Computed values

crystal, symmetry, case, method, remark, E_surf [J/m^2]
BaRu₂Ge₂, "Fddd, orthorhombic", "(010) surface, film thickness 7.9 Å", DFT-r2SCAN, -, 1.56
Na3BrI2, I4/mmm, "(110) surface, 12.6 Å film", r²SCAN-L, doubtful: it includes the strain energy of another functional's geometry, 0.12
La6ZnBi2, P-62m, "(10-10) surface, 7.5 Å film", r²SCAN+D3(BJ), -, 0.99
In₄S₃Se₃, "C2, monoclinic", "(100) surface, film thickness 4.9 Å", DFT-r2SCAN, -, 0.36
MnFe₄PtNi₄, "P4mm, tetragonal", "(110) surface, film thickness 5.4 Å", DFT-PBEsol, -, 2.51
Zr₃TiRh₄, "P4/mmm, tetragonal", "(110) surface, film thickness 11.0 Å", optB88-vdW, doubtful: it includes the strain energy of another functional's geometry, 1.74
Ba₂RhNi₂, "R3̄m, rhombohedral", "(112̄0) surface, film thickness 6.3 Å", DFT-r2SCAN, -, 0.83
HfZr₅In₆, "Immm, orthorhombic", "(001) surface, film thickness 19.8 Å", r²SCAN+SOC, doubtful: it includes the strain energy of another functional's geometry, 1.30
Fe₃SnGe, "R3̄m, rhombohedral", "(101̄1) surface, film thickness 8.5 Å", PET-OMat-S (machine-learned potential), -, 1.11
Ca2RuSi2, C2/m, "(010) surface, 8.5 Å film", optPBE-vdW, doubtful: it includes the strain energy of another functional's geometry, 1.29
HfTiMnRh, "P4mm, tetragonal", "(110) surface, film thickness 4.4 Å", PET-OMat-S (machine-learned potential), -, 1.92
SmRh2B2C, I4/mmm, "(100) surface, 3.8 Å film", DFT-r2SCAN, doubtful: the cell isn't fully relaxed, 1.88